DFT results

Compound & Symmetry & Case & Method & Remark & E$_{surf}$ [J/m²] \\
\hline
(110) Ti$_{3}$MoRh$_{2}$ surface & P4/mmm & 4.4 Å film & vdW-DF3-opt1 & doubtful: it includes the strain energy of another functional's geometry & 2.34 \\
Cd3Zn2Se2Te3 & R3m & (11-20) surface, 4.4 Å film & HSE06 & - & 0.21 \\
(110) Nb$_{2}$CN surface & Cmc2$_{1}$ & 4.1 Å film & LDA & doubtful: it includes the strain energy of another functional's geometry & 2.87 \\
BaPt4In6 & I-42m & (001) surface, 14.9 Å film & r²SCAN & - & 1.06 \\
(100) PbSnS$_{2}$ surface & Pmmn & 6.2 Å film & GGA-PBEsol & - & 0.57 \\
(11$\bar{2}$0) NbMoRuC surface & P$\bar{6}$m2 & 4.5 Å film & HSE06 & doubtful: it includes the strain energy of another functional's geometry & 2.79 \\
(010) V$_{5}$Pd surface & C2/m & 9.1 Å film & r²SCAN+SOC & doubtful: it includes the strain energy of another functional's geometry & 2.82 \\
(10$\bar{1}$0) Hf$_{3}$PdNi$_{2}$Al$_{3}$ surface & P$\bar{6}$2m & 12.0 Å film & r²SCAN & - & 2.38 \\
TiRh5Ga4 & P4/mmm & (101) surface, 11.5 Å film & MACE-MPA-0 (machine-learned potential) & - & 1.86 \\
La3NiSn & P63/mmc & (10-10) surface, 19.2 Å film & r²SCAN & - & 0.61 \\
(100) Sr$_{4}$PbSe$_{5}$ surface & I4/m & 14.7 Å film & r²SCAN & - & 0.51 \\
Sc3Pd2 & P4/mbm & (100) surface, 10.9 Å film & r²SCAN & - & 1.51 \\